When a Zn atom (bonded to 5 O at 1.91 to 2.13 Å) in amorphous InGaZnO4 (defect-free, quenched sample 6) is calculated with HSE06 on r2SCAN geometries (remark: such values missed their lab check; a learned potential made the glass), the ⁶⁷Zn NQCC (C_Q) is 18.8 MHz.